DFT results

The (010) facet of cadmium metastannate (CdSnO3) in P21/m (6.5 Å thick) was studied in HSE06 hybrid DFT, where its EA equals 4.60 eV. Within r2SCAN meta-GGA, the (11-20) facet of VNbCSn in P-6m2 (7.9 Å thick) is found to have an average nearest-neighbor distance of 2.242 Å, a film thickness measured between the outermost atomic centers of 7.045 Å and a shortest interatomic distance d_min of 1.946 Å. Neutral Fe on the Sn site (FeSn) in FeZnSnO4 in Imma (28-atom supercell, elemental reference states) was studied in DFT (PBEsol), where its formation energy equals 0.36 eV. Within r2SCAN meta-GGA, substitutional Pt on the Ir site (PtIr) (11-fold site) in Mg2Ta2Ir3 in R-3m (site fraction 1/12) is found to have a density of states within about 0.4 eV of the Fermi energy of 0.336 states/eV per atom. ordered Mg2SeI1.5Br0.5 in Cm was studied in rVV10, where its volume equals 28.0 Å^3/atom. Within r2SCAN meta-GGA, In substituting for Au (next to 9 Au, 1 La and 4 Zn) in LaAu7Zn5 in C2 (1 in 14) is found to have a density of states within about 0.4 eV of the Fermi energy of 0.347 states/eV per atom. Within r2SCAN+rVV10, the (10-10) surface of CaSn2Te3 in P-3m1 (7.7 Å film) is found to have a calculated direct band gap of 0.683 eV. Within TM, a neutral Au vacancy (VAu) in Au3Ag7Al in P3 (33-atom host supercell) is found to have a density of states within about 0.4 eV of the Fermi energy of 0.297 states/eV per atom. The (100) surface of YCo2Si2 in I4/mmm (7.7 Å film) was studied in PET-OMAD-S (machine-learned potential), where its surface energy equals 2.24 J m⁻². Within DFT-LDA, the (100) surface of Ni4Zn3Ge in I4/mmm (5.7 Å film) is found to have a work function Φ of 4.47 eV. NbAu4Ag in P4/mmm was studied in MACE-MPA-0 (machine-learned potential), where its bulk modulus K equals 128 GPa. Within DFT (PBEsol), the (001) facet of RbSrCl3 in Pnma (15.2 Å thick) is found to have an EA of 1.98 eV. Within SOGGA, BeZn2STe2 in P63mc is found to have a hole effective mass (harmonic mean over directions) of 0.277 m_e, a modulus of rigidity (Hill average) of 29.53 GPa, an E_Hill of 76.37 GPa, an elastic stiffness c11 of 101.6 GPa and an elastic stiffness c12 of 40.65 GPa. Within DFT (PBEsol), SrBi2HfO6 in R3 (remark: doubtful) is found to have a hole effective mass (harmonic mean over directions) of 2.526 m_e. Within SCAN0, SnGe2Si3N8 in R-3m is found to have a calculated largest spacing between adjacent energy levels near the Fermi level of 4.263 eV and a calculated energy gap between occupied and unoccupied states of 4.263 eV. Within DFT-LDA, Zn3S2Te in Imm2 is found to have a hole effective mass (harmonic mean over directions) of 0.501 m_e.